Formula	Case	Theory	Remark	Result
arsenic dangling bond with two Ga neighbours and one Al neighbour plus an added Cl atom, near an Al₂O₃/GaAs(001) (As-terminated) interface	1.0 Å deep in GaAs, measured from interface 2, its As-terminated (001) bottom face adjoining Al₂O₃	DFT (r2SCAN)	one site in one model; the site was built around H, so may be tight; a lower structure may be missing; the passivant also bonds to other atoms; not checked against measurements	passivation energy ΔE_pass w.r.t. molecular Cl₂ at EF − E_VBM = Eg/2 in GaAs (< 0 if exothermic) -0.68 eV; reaction energy of passivation by HCl with 1/2 H₂ released (negative if exothermic), EF at mid-gap of GaAs 0.29 eV
near-interface V_N–Cl defect in the SiO₂/GaN(11̄00) stack	d_int = 0.5 Å (in GaN, from interface #1)	DFT (r2SCAN)	one site in one model; includes a wider rearrangement of the stack; not checked against measurements	passivation energy ΔE_pass w.r.t. molecular Cl₂ at EF − E_VBM = Eg/2 in GaN (< 0 if exothermic) -1.83 eV; reaction energy of passivation by HCl with 1/2 H₂ released (negative if exothermic), EF at mid-gap of GaN -0.86 eV
near-interface Si DB (three Si back bonds) with extra Cl in HfSiO₄/Si(001)	0.7 Å beneath the top (001) surface of Si in contact with HfSiO₄, interface 1	HISS	one site in one model; the site was built around H, so may be tight; a lower structure may be missing; not checked against measurements	passivation reaction energy referenced to molecular Cl₂ (EF at Si mid-gap, negative = exothermic) -2.20 eV; E(products) − E(reactants) for passivation by HCl yielding 1/2 H₂, with εF at silicon midgap -1.18 eV
Si_2Ge≡Ge• dangling bond with added Cl, near the SiO₂/relaxed Si₀.₅Ge₀.₅(001) interface	d_int = 0.5 Å (in Si₀.₅Ge₀.₅, from interface #2)	HISS	one site in one model; the site was built around H, so may be tight; a lower structure may be missing; not checked against measurements	passivation energy ΔE_pass w.r.t. molecular Cl₂ at EF − E_VBM = Eg/2 in Si₀.₅Ge₀.₅ (< 0 if exothermic) -1.94 eV; reaction energy of passivation by HCl with 1/2 H₂ released (negative if exothermic), EF at mid-gap of Si₀.₅Ge₀.₅ -0.92 eV